Crystal; Space group; Case; Theory; Remark; Result
Cu₃AgRu₂; Amm2; +3% uniaxial deformation along [001], cell otherwise fixed; HSE06; -; "electronic DOS in a window of about ±0.2 eV centered on the Fermi energy 0.609 states/eV per atom; total energy per atom referenced to zero strain 7.701 meV atom⁻¹; axial stress under uniaxial loading (tensile positive) 5.765 GPa"
IrFe₅; Amm2; -; SOGGA11; doubtful: the cell isn't fully relaxed; ΔH_f -0.01 eV atom⁻¹